Task: estimate the PBEsol result for Au3Al2 (0001) (#166) (10.3 Å film).
Answer: work function 4.56 eV

Task: estimate the rev-vdW-DF2 result for BaYZn2Ge2 (11-20) (#164) (4.2 Å film).
Answer: work function 3.36 eV

Q: What does HSE06 give for alpha″-Fe8N (101) (4.1 Å film) (remark: doubtful)?
A: The work function is 4.58 eV.

Q: What does HSE06 give for Ti2Ta2Zn (010) (#69) (4.3 Å film)?
A: The work function is 4.27 eV.

Task: estimate the HSE06 result for Ta2Nb7 (010) (#12) (9.3 Å film).
Answer: work function 4.77 eV

Q: What does HSE06 give for ScAu (110) (#221) (14.2 Å film)?
A: The work function is 3.73 eV.

Task: estimate the rVV10 result for a (110) surface slab of NbPt4Pd2 (about 11 Å thick (on the ordered crystal's own axes), with Au for the outermost Pd).
Answer: work function 5.41 eV

Task: estimate the BEEF-vdW result for Pt5Ge (110) (#12) (4.5 Å film).
Answer: work function 5.61 eV

Q: What does PBEsol give for the (001) surface of HfTiGe (I4/mmm) (14.7 Å film)?
A: The work function is 3.41 eV.

Q: What does r2SCAN+rVV10 give for HfCo6Si6 (10-11) (#191) (7.3 Å film)?
A: The work function is 5.11 eV.

Task: estimate the r2SCAN+SOC result for an isolated sheet of SnGeTe3.
Answer: work function 5.01 eV

Task: estimate the PBEsol result for NdScGe (100) (#139) (6.4 Å film).
Answer: work function 3.19 eV